Task: estimate the HSE06 ΔSCF on r2SCAN+rVV10 geometries result for a C atom (in C4H10AlO; bonded to 3 H and C; one of 2 alike) of the adsorbed product of the step AlMe2(OiPr) → AlMe(OiPr)* + Me* on bare β-Si3N4(0001) (coverage 0.67 per nm²) (remark: its lab check passed, but had no case like this; the surface is metastable, as it has a lower form; the product may have lower forms).
Answer: core-level C 1s binding energy (from the vacuum level of the adsorbate-free surface, calibrated to one measured line) 290.62 eV

Q: What does HSE06 ΔSCF on r2SCAN+rVV10 geometries give for a C atom (in a molecule with no bond to the surface; bonded to 2 C and 2 Co) of intact adsorbed dicobalt hexacarbonyl tert-butylacetylene on α-cristobalite SiO2(101) with 4.9 single silanols per nm² (coverage 0.61 per nm²) (remark: its lab check passed, but had no case like this)?
A: The core-level C 1s binding energy (from the vacuum level of the adsorbate-free surface, calibrated to one measured line) is 289.91 eV.

Task: estimate the PBEsol ΔSCF on r2SCAN+rVV10 geometries result for a C atom (in C2H5Ga; bonded to 2 H, C and Ga) of reacted GaEt3 (split into C2H5Ga (on Ir) and 2 × C2H5 (on Ir)) on uncovered (111) face of iridium (surface coverage 0.98 nm⁻²) (remark: its lab check passed, but had no case like this; other products may be lower).
Answer: core-level C 1s binding energy (from the Fermi level, calibrated to one measured line) 283.79 eV

Q: What does r2SCAN ΔSCF on r2SCAN+rVV10 geometries give for a C atom (in C5H5; bonded to H and 2 C; one of 4 alike) of the adsorbed product of the step Si-H* + CoCp2 → Si-C5H5* + CoH(C5H5) on Si(100)-(2×1), with one H on each dimer atom (coverage 0.85 per nm²) (remark: the product may have lower forms)?
A: The core-level C 1s binding energy (from the vacuum level of the adsorbate-free surface, calibrated to one measured line) is 288.75 eV.

Q: What does r2SCAN ΔSCF on r2SCAN+rVV10 geometries give for a C atom (in C9H21O3Ti; bonded to H, O and 2 C; one of 3 alike) of the adsorbed product of the step Ti(OiPr)4 → Ti(OiPr)3* + OiPr* on clean TiN(100) slab (surface coverage 0.86 nm⁻²) (remark: its lab check passed, but had no case like this; not fully relaxed in its magnetic state; the product may have lower forms; the hole is probably overscreened in this small cell)?
A: The core-level C 1s binding energy (from the Fermi level, calibrated to one measured line) is 287.77 eV.

Q: What does PBEsol ΔSCF on r2SCAN+rVV10 geometries give for a C atom (in C4H10N; bonded to 2 H, N and C; one of 2 alike) of reacted Ta(NtBu)(NEt2)3 (split into C12H29N3Ta (on O and Zr) and C4H10N (on Zr)) on clean m-ZrO2(-111) (surface coverage 0.56 nm⁻²) (remark: its lab check passed, but had no case like this; other products may be lower)?
A: The core-level C 1s binding energy (from the vacuum level of the adsorbate-free surface, calibrated to one measured line) is 290.18 eV.

Task: estimate the PBEsol ΔSCF on r2SCAN+rVV10 geometries result for a C atom (bonded to 3 H and Ga; one of 2 alike) of intact adsorbed GaMe3 on clean amorphous Al2O3 surface (surface coverage 0.90 nm⁻²) (remark: its lab check passed, but had no case like this; one small patch, and a learned potential made the glass; partly dissociated, with a bond stretched by over 18%; at best metastable, as a reacted form is lower).
Answer: core-level C 1s binding energy (from the vacuum level of the adsorbate-free surface, calibrated to one measured line) 289.73 eV

Q: What does RPBE ΔSCF on r2SCAN+rVV10 geometries give for a C atom (bonded to 2 H, N and C) of intact adsorbed (3-aminopropyl)triethoxysilane on uncovered (110) face of molybdenum (surface coverage 0.65 nm⁻²) (remark: its lab check passed, but had no case like this)?
A: The core-level C 1s binding energy (from the Fermi level, calibrated to one measured line) is 286.20 eV.

Task: estimate the r2SCAN ΔSCF on r2SCAN+rVV10 geometries result for a C atom (bonded to 2 H and 2 C; one of 2 alike) of intact adsorbed BuSH on fluorinated (-111) face of monoclinic-phase HfO2 carrying 18.3 fluorine atoms per square nanometer (surface coverage 0.76 nm⁻²) (remark: its lab check passed, but had no case like this; the surface is metastable, as it has a lower form; a bond of the surface opens).
Answer: core-level C 1s binding energy (from the vacuum level of the adsorbate-free surface, calibrated to one measured line) 290.65 eV

Q: What does PBEsol ΔSCF on r2SCAN+rVV10 geometries give for a C atom (bonded to O and 2 C, and to O of the surface) of intact adsorbed acetylacetone (enol) on ZnO(0001) (wurtzite, hydroxylated, 5.6 bridging OH/nm²) (surface coverage 0.92 nm⁻²) (remark: the slab has an unscreened polarization field; the slab's own field lowers the top's lines by roughly 0.2 eV against the substrate's; at best metastable, as a reacted form is lower; a bond of the surface opens)?
A: The core-level C 1s binding energy (from the vacuum level of the adsorbate-free surface, calibrated to one measured line) is 291.06 eV.

Task: estimate the r2SCAN ΔSCF on r2SCAN+rVV10 geometries result for a C atom (bonded to 3 H and C) of intact adsorbed Pt(MeCp)Me3 on clean GaN(10-10) slab (surface coverage 1.01 nm⁻²) (remark: its lab check passed, but had no case like this; partly dissociated, with a bond stretched by over 18%; at best metastable, as a reacted form is lower).
Answer: core-level C 1s binding energy (from the vacuum level of the adsorbate-free surface, calibrated to one measured line) 290.10 eV

Task: estimate the HSE06 ΔSCF on r2SCAN+rVV10 geometries result for a C atom (bonded to 3 C) of intact adsorbed Ru(EtCp)2 on bare Si0.5Ge0.5(100), with buckled dimers (p(2×2)) (coverage 0.82 per nm²) (remark: its lab check passed, but had no case like this; one random arrangement of the alloy; partly dissociated, with a bond stretched by over 18%; less sure, as electrons probably drifted into a level that the hole pulls down).
Answer: core-level C 1s binding energy (from the vacuum level of the adsorbate-free surface, calibrated to one measured line) 289.24 eV